Formula  Symmetry  Case  Functional  Remark  Result
cubic Nb2MnRu  Fm-3m  -  rMS-RPBEl  doubtful  electronic DOS in a window of about ±0.2 eV centered on the Fermi energy 0.735 states/eV per atom
tetragonal Zr2InGa  P4/mmm  -  HSE  -  electronic DOS in a window of about ±0.2 eV centered on the Fermi energy 0.458 states/eV per atom; average electron speed at the Fermi level 5.773 10⁵ m/s; VRH shear modulus G 58.10 GPa; isotropic Young's modulus in the Voigt–Reuss–Hill (VRH) scheme 147.5 GPa; elastic stiffness coefficient c11 186.8 GPa; elastic stiffness coefficient c12 67.62 GPa
trigonal CsLiZnF6  P312  strained +4.5% in shear between [11-20] and [1-100]  MGGAC  -  electronic DOS in a window of about ±0.2 eV centered on the Fermi energy 1.120 states/eV per atom
tetragonal BaAuGe3  I4mm  in the BaIrGe3 lattice  WC  -  electronic DOS in a window of about ±0.2 eV centered on the Fermi energy 0.225 states/eV per atom
orthorhombic Ti2TaMo3  Cmmm  +1% axial strain in the [100] direction  r2SCAN+SOC  -  electronic DOS in a window of about ±0.2 eV centered on the Fermi energy 1.439 states/eV per atom; strain energy E_s 0.271 meV/atom; σ (uniaxial, tension positive) 0.629 GPa
tetragonal Zr2As  I4/mmm  -1% axial strain in the [001] direction  GGA-PBEsol  -  electronic DOS in a window of about ±0.2 eV centered on the Fermi energy 0.592 states/eV per atom; strain energy E_s 1.240 meV/atom; σ (uniaxial, tension positive) -2.307 GPa
tetragonal LaScP  I4/mmm  -  vdW-DF-cx  -  electronic DOS in a window of about ±0.2 eV centered on the Fermi energy 1.334 states/eV per atom
PdPt2Sb2  R-3m  +2% uniaxial strain along [1-100]  r2SCAN-L  -  electronic DOS in a window of about ±0.2 eV centered on the Fermi energy 0.379 states/eV per atom